Simulation summary

We ran r2SCAN meta-GGA on a neutral Sb vacancy (4-fold site) in Sr2Pd4SnSb3 in P-4m2 (30-atom cell) and found that its average DOS within approximately ±0.4 eV of the Fermi level is 0.484 states/eV per atom. We ran GGA-PBEsol on rhombohedral Rh4FeSi2 in R-3m and found that its polycrystalline shear wave velocity is 3.168 km/s and its θD^el is 444.3 K. When Nb-site Bi in A15 niobium-tin (1 in 24) is calculated with GGA-PBEsol, the substitution energy E_sub is 1.10 eV. When monoclinic Zn2Ca3Sr4 in C2/m is calculated with GGA-PBEsol, the V/N is 39.4 Å^3/atom. We ran GGA-PBEsol on monoclinic GaCdZnAgTe4 in Pm and found that its average distance from Cd to its 4 nearest neighbors is 2.810 angstrom and its average distance from Zn to its 4 nearest neighbors is 2.653 angstrom. We ran HSE06 hybrid DFT on a neutral Rb-on-Cs antisite (site 2 of 2) in monoclinic InRbCs2I4 in P2/m (32-atom cell, from the pure elements) (remark: doubtful: it includes the strain energy of another functional's geometry) and found that its ΔEf is 0.07 eV. When tetragonal Cu4NiPt5 in P4/mmm is calculated with MACE-MPA-0 (machine-learned potential) (remark: without LO-TO splitting), the top zone-centre optical mode is 224 cm⁻¹. We ran PET-OMat-S (machine-learned potential) on a neutral Pd vacancy in tetragonal Pd4YP2 in P42/mnm (28-atom cell, from the pure elements) and found that its ΔEf is 1.00 eV. When Ru-site Ag in cubic RuTa3 in Fm-3m (1 in 8) is calculated with vdW-DF3-opt1 (remark: doubtful: it includes the strain energy of another functional's geometry), the substitution energy E_sub is 2.28 eV. When a neutral W vacancy (next to 5 S and 1 Se) in monoclinic ordered WVS3.5Se0.5 in Cm (24-atom cell) is calculated with r2SCAN meta-GGA, the average DOS within approximately ±0.4 eV of the Fermi level is 0.292 states/eV per atom, the spin polarization P close to the Fermi level is -31.10 %, the total spin moment per cell is 3.888 Bohr magnetons and the largest single-site spin moment (m_max) is 0.961 Bohr magnetons. When a sheet of Zr2VTe6 in C2/m (2 layers) is calculated with r2SCAN+D3(BJ), the work function φ is 5.33 eV. We ran AM05 on O substituting for N (next to 6 Ta) in Ta2Nb2CN3 in P-3m1 (16.7% O) and found that its average DOS within approximately ±0.4 eV of the Fermi level is 0.393 states/eV per atom. When a sheet of PtSe2 in R-3m (5 layers) is calculated with r2SCAN+rVV10, the mean nearest-neighbour (NN) spacing is 2.509 angstrom, the thickness between the outermost atoms is 24.89 angstrom and the average interlayer distance d is 5.564 angstrom. When tetragonal NiScC2(100) in P4/nmm (8.3 Å film) is calculated with r2SCAN meta-GGA, the mean nearest-neighbour (NN) spacing is 1.740 angstrom, the extent of the slab's atomic coordinates along the surface normal is 6.753 angstrom and the smallest interatomic separation is 1.308 angstrom. We ran r2SCAN+D3(BJ) on a 2D sheet of monoclinic InScS3 in P21/m (2 layers) and found that its harmonic average of the effective mass of holes over crystal directions is 1.502 mₑ. We ran GGA-PBEsol on SrMnRhGe2 in I-4m2 and found that its V/N is 18.3 Å^3/atom.